Formula & Case & Functional & Remark & ω_harm [cm^-1] \\
\hline
SiO2(101) (α-cristobalite, 4.9 single silanols/nm²) & band of the O-H stretch of hydrogen-bonded OH bonded to Si (one mode per cell) at the reacting site before the step O-Hf(C5H5)2Cl* + H2O → O-Hf(C5H5)2(OH)* + HCl (earlier: HfCp2Cl2 binds at O-H and loses Cl as HCl), 1.6 nm² cell & rev-vdW-DF2 & such values missed their lab check in r2SCAN+rVV10 & 3419 \\